DFT results

In4TeSe2S (space group Pm) was studied in PBE+D3(BJ), where its formation energy equals -0.4 eV per atom.
Within r2SCAN+rVV10, ordered InTe0.5Se0.5 (space group R3m, No. 160) (remark: doubtful: it includes the strain energy of another functional's geometry) is found to have a formation energy of -0.5 eV per atom.
CTaV (space group P3m1, No. 156) was studied in PBEsol, where its formation energy equals -0.5 eV per atom.
BaO6SnSrTi (space group I-4, No. 82) was studied in r2SCAN, where its formation energy equals -2.9 eV per atom.
Within LDA, TiAl4 (space group C2/m) (remark: doubtful: it includes the strain energy of another functional's geometry) is found to have a formation energy of -0.2 eV per atom.
Within r2SCAN, Bi2O6ScTi (space group R3, No. 146) (remark: doubtful: it includes the strain energy of another functional's geometry) is found to have a formation energy of -2.4 eV per atom.
ordered HgSe0.8Te0.2 (space group I-4m2, No. 119) was studied in PBEsol, where its formation energy equals -0.2 eV per atom.
GeSi2 (space group C2/c, No. 15) was studied in PET-OMat-S (machine-learned potential), where its formation energy equals 0.0 eV per atom.
Within PET-OMat-S (machine-learned potential), CN2Ti3 (space group P-3m1, No. 164) is found to have a formation energy of -1.5 eV per atom.
GeHfSiN4 (space group Pm) was studied in PET-OMAD-S (machine-learned potential), where its formation energy equals -0.9 eV per atom.
Within MACE-MPA-0 (machine-learned potential), AsGaIn2Sb2 (space group Imm2, No. 44) is found to have a formation energy of -0.2 eV per atom.
Within PET-OMAD-S+D3(BJ) (machine-learned potential), a 2D form of Hf2S6Zr (space group C2/m, No. 12) (1L) is found to have a formation energy of -1.6 eV per atom.